Simulation summary

Within DFT (r2SCAN), the Pa-Hg compound Pa₃Hg in P4/mmm is found to have a reflectivity at 450 nm of 64 %, a reflectivity at 550 nm of 67 %, a reflectivity at 633 nm of 68 % and a reflectivity at 650 nm of 68 %.
CaGeAs in P4/nmm was studied in DFT (r2SCAN), where its reflectivity at 450 nm equals 38 %, its reflectivity at 550 nm equals 47 %, its reflectivity at 633 nm equals 40 % and its reflectivity at 650 nm equals 38 %.